First-principles data

Calculations on RbMnSeCl6 (P1) with r2SCAN+U+rVV10 yield an absolute value of eQV_zz/h at the manganese nucleus of 16.1 MHz, a highest nuclear quadrupole resonance frequency of manganese of 4.68 MHz, an electric field gradient (EFG) V_zz at selenium nuclei of -107 ×10²¹ V/m² and an asymmetry parameter of the electric field gradient at Se of 0.07. With r2SCAN+rVV10, we obtain for C4H12N2S2Zn (C2/c) an absolute value of eQV_zz/h at the zinc nucleus of 13.6 MHz, a highest nuclear quadrupole resonance frequency of zinc of 4.04 MHz, an electric field gradient (EFG) V_zz at sulfur nuclei of 20.0 ×10²¹ V/m², an asymmetry parameter of the electric field gradient at S of 0.48, an absolute value of eQV_zz/h at the sulfur nucleus of 33.6 MHz and a highest nuclear quadrupole resonance frequency of sulfur of 17.4 MHz. With r2SCAN meta-GGA, we obtain for ZrCo6Ge6 (P6/mmm) an absolute value of eQV_zz/h at the cobalt nucleus of 10.9 MHz and a highest nuclear quadrupole resonance frequency of cobalt of 2.14 MHz. Calculations on Na2Cr2US6 (C2/m) with r2SCAN meta-GGA yield an absolute value of eQV_zz/h at the chromium nucleus of 2.38 MHz and a highest nuclear quadrupole resonance frequency of chromium of 1.19 MHz. Calculations on GaGeI (Cmcm) with r2SCAN+rVV10 yield an absolute value of eQV_zz/h at the germanium nucleus of 13.2 MHz, a highest nuclear quadrupole resonance frequency of germanium of 2.15 MHz, an electric field gradient (EFG) V_zz at iodine nuclei of -46.2 ×10²¹ V/m², an asymmetry parameter of the electric field gradient at I of 0.29, an absolute value of eQV_zz/h at the iodine nucleus of 769 MHz and a highest nuclear quadrupole resonance frequency of iodine of 227 MHz. With r2SCAN+rVV10, we obtain for SrBi2As2 (R-3m) an absolute value of eQV_zz/h at the bismuth nucleus of 444 MHz, a highest nuclear quadrupole resonance frequency of bismuth of 73.9 MHz, an electric field gradient (EFG) V_zz at arsenic nuclei of -16.0 ×10²¹ V/m², an asymmetry parameter of the electric field gradient at As of 0.00, an absolute value of eQV_zz/h at the arsenic nucleus of 121 MHz and a highest nuclear quadrupole resonance frequency of arsenic of 60.3 MHz. Calculations on Cs4H2S (I-42d) with r2SCAN+rVV10 yield an absolute value of eQV_zz/h at the hydrogen nucleus of 0.0026 MHz, a highest nuclear quadrupole resonance frequency of hydrogen of 0.0023 MHz, an electric field gradient (EFG) V_zz at sulfur nuclei of 0.58 ×10²¹ V/m², an asymmetry parameter of the electric field gradient at S of 0.00, an absolute value of eQV_zz/h at the sulfur nucleus of 0.980 MHz and a highest nuclear quadrupole resonance frequency of sulfur of 0.490 MHz. With r2SCAN+U, we obtain for NaCu4O(PO4)2Cl (P2_1/c) an absolute value of eQV_zz/h at the chlorine nucleus of 11.8 MHz and a highest nuclear quadrupole resonance frequency of chlorine of 5.95 MHz. With r2SCAN meta-GGA, we obtain for CsBeF3 (Pnma) an absolute value of eQV_zz/h at the beryllium nucleus of 0.460 MHz and a highest nuclear quadrupole resonance frequency of beryllium of 0.246 MHz. With r2SCAN+U, we obtain for KGaUCl6 (P-31c) an absolute value of eQV_zz/h at the gallium nucleus of 3.13 MHz, a highest nuclear quadrupole resonance frequency of gallium of 1.56 MHz, an electric field gradient (EFG) V_zz at chlorine nuclei of -3.69 ×10²¹ V/m², an asymmetry parameter of the electric field gradient at Cl of 0.86, an absolute value of eQV_zz/h at the chlorine nucleus of 7.30 MHz and a highest nuclear quadrupole resonance frequency of chlorine of 4.07 MHz. With r2SCAN meta-GGA, we obtain for ordered Mg0.25Zn0.75S (I-42m) an absolute value of eQV_zz/h at the sulfur nucleus of 6.99 MHz and a highest nuclear quadrupole resonance frequency of sulfur of 3.50 MHz. With r2SCAN+rVV10, we obtain for KBiP2S7 (P2_1/c) an absolute value of eQV_zz/h at the bismuth nucleus of 106 MHz and a highest nuclear quadrupole resonance frequency of bismuth of 17.1 MHz.